Computed values

Within r²SCAN, IrFeCaGe2 (I-4m2) (remark: doubtful) is found to have a formation energy of -0.49 eV per atom.

SrGeZnSb2 (Cmc2_1) was studied in TPSS (remark: doubtful: it includes the strain energy of another functional's geometry), where its formation energy equals -0.38 eV per atom.

MnLa2BaS5 (I4/mcm) (ferromagnetically ordered) was studied in HSE06 (remark: doubtful: it includes the strain energy of another functional's geometry), where its formation energy equals -2.13 eV per atom.

Within PET-OMat-S (machine-learned potential), ReTa2S2Se4 (P3m1) (remark: doubtful: it includes the strain energy of another functional's geometry) is found to have a formation energy of -0.61 eV per atom.

Within r²SCAN, ordered Rb1.5Na0.5AuBi (Pm) is found to have a formation energy of -0.48 eV per atom.

Within PET-OMAD-S (machine-learned potential), Ga2AgPt3 (P4/mmm) is found to have a formation energy of -0.44 eV per atom.

Within PBEsol, Al6Zn2Sc3Hf (R3m) is found to have a formation energy of -0.46 eV per atom.

Within SevenNet-l3i5 (machine-learned potential), Co2NbV3 (P4/mmm) is found to have a formation energy of -0.03 eV per atom.

ZnPb4S4Se (R3m) was studied in PBEsol, where its formation energy equals -0.50 eV per atom.

Within PET-OMat-S (machine-learned potential), HfCuSn (P63/mmc) is found to have a formation energy of -0.24 eV per atom.

Within rev-vdW-DF2, alpha-V2O5 (remark: doubtful: it includes the strain energy of another functional's geometry) is found to have a formation energy of -2.43 eV per atom. In experiments on V2O5 (Pmmn), the formation enthalpy is -1550 kJ/mol.

Within rMS-RPBEl, PdTeSe (P-3m1) (remark: doubtful: it includes the strain energy of another functional's geometry) is found to have a formation energy of -0.27 eV per atom.

Within r²SCAN, Co2WNb3Si4 (C2) is found to have a formation energy of -0.58 eV per atom.

Within PET-OMAD-S (machine-learned potential), ordered Ta0.5Nb0.5HfSe3Te (P3m1) (remark: doubtful: it includes the strain energy of another functional's geometry) is found to have a formation energy of -0.95 eV per atom.

Within PBEsol, WSr3O6 (Fm-3m) is found to have a formation energy of -2.66 eV per atom.

Within PBEsol, ZrGe (P6_3/mmc) (atoms initially in the NiAs-type arrangement) is found to have a formation energy of -0.61 eV per atom.

HfCoCu2Se4 (I-42m) was studied in PET-OMat-S (machine-learned potential), where its formation energy equals -0.44 eV per atom.

Within PBEsol, AgCo8 (I4/mmm) is found to have a formation energy of 0.24 eV per atom.

Within PBEsol, Sn2LiLu (P4/nmm) is found to have a formation energy of -0.47 eV per atom.

NbGaF8 (Cmmm) was studied in LDA (remark: doubtful: it includes the strain energy of another functional's geometry), where its formation energy equals -3.00 eV per atom.

Within PET-OMat-S (machine-learned potential), Mg2Ti5 (C2/m) is found to have a formation energy of 0.15 eV per atom.

Within r²SCAN, Cu4MgP2 (P4_2/mnm) is found to have a formation energy of -0.26 eV per atom.

Within PET-OMat-S (machine-learned potential), Pt2UGe2 (I4/mmm) is found to have a formation energy of -0.46 eV per atom.

Ag12Mn3Sc (P4/mmm) was studied in PBEsol (remark: not the ground state), where its formation energy equals 0.14 eV per atom.

Pt3Mn2 (I4/mmm) was studied in revTPSS (remark: not the ground state; doubtful: it includes the strain energy of another functional's geometry), where its formation energy equals -0.31 eV per atom.

GaZnLa (P6_3mc) was studied in PBEsol, where its formation energy equals -0.55 eV per atom.

Mg3Sb2O8 (Cmce) was studied in r²SCAN, where its formation energy equals -2.20 eV per atom.

stannite-type ZnAg2GeSe4 was studied in BEEF-vdW, where its formation energy equals -0.30 eV per atom.

Within PBEsol, SnPt14Mn (P4/mmm) is found to have a formation energy of -0.15 eV per atom.

AuCoCaSi2 (I-4m2) was studied in SevenNet-0 (machine-learned potential), where its formation energy equals -0.46 eV per atom.

Within PBEsol, Cs4Te3Se (Pm) is found to have a formation energy of -0.89 eV per atom.

PbCdAsSb (I2_12_12_1) was studied in r²SCAN, where its formation energy equals -0.02 eV per atom.